amorphous Ta₄N with one Ta atom replaced by P (arithmetic mean over sites) was studied in PBEsol on r2SCAN geometries (remark: not checked against measurements; a learned potential made the glass; some hops differ from the host atom's; some hops don't start from their lowest state; some hops end in hardly any well; sites were chosen for an easy hop of the host's atom), where its activation energy of the vacancy hop relative to that of Ta itself (difference in barriers minus vacancy binding) equals 1.34 eV.